{"compound": "c-Si", "system": "indium-iron pair (In_Si–Feᵢ), charge 0, spin 3/2, about C2v symmetry, nucleus: Si with 4 Si at 2.35 to 2.36 Å, 4.57 Å from the atom with the most spin, mean of 2 alike", "method": "DD-PBE0 on HSE06 geometries", "remark": "the isotropic part lacks core polarization", "isotropic hyperfine constant a(²⁹Si) [MHz]": -3.65, "anisotropic part b of the silicon-29 hyperfine interaction (where A∥ = a + 2b) [MHz]": -0.37}
{"compound": "4H-SiC", "system": "oxygen-oxygen pair (O_C–Oᵢ), 4H polytype, charge +1, spin 1/2, on the hexagonal site of C, about Cs symmetry, nucleus: Si with 4 C at 1.87 to 1.89 Å, 2.98 Å from the atom with the most spin", "method": "PBEsol on HSE06 geometries", "remark": "this charge is never the stable one; the isotropic part lacks core polarization", "isotropic hyperfine constant a(²⁹Si) [MHz]": -23.8, "anisotropic part b of the silicon-29 hyperfine interaction (where A∥ = a + 2b) [MHz]": -2.57}